According to r2SCAN+rVV10, single Ga atom on freestanding monolayer h-BN with one B vacancy (remark: not checked against measurements; leaving the opening costs more) has a penetration barrier through the sheet from the landing site of 0.44 eV.

According to RPBE on r2SCAN+rVV10 geometries, Mo single atom + V_S(top) + V_S(bottom), nearest pair, in free-standing 1T-SnS₂ monolayer (remark: not checked against measurements) has a penetration barrier through the sheet from the landing site of 1.21 eV.

At the RPBE on r2SCAN+rVV10 geometries level, single Pt atom on freestanding graphene with an alternating N/O-substituted divacancy of 4 rim atoms (remark: not checked against measurements; a trap on the path costs more to leave; leaving the opening costs more; this method shows no barrier at that structure) shows a penetration barrier through the sheet from the landing site of -0.11 eV.

At the HSE06+rVV10 on r2SCAN+rVV10 geometries level, one Pt adatom on free-standing monolayer h-BN with a four-atom hole (one N and its three neighbours) whose 6 rim atoms each carry one H (remark: not checked against measurements) shows a penetration barrier through the sheet from the landing site of 1.24 eV.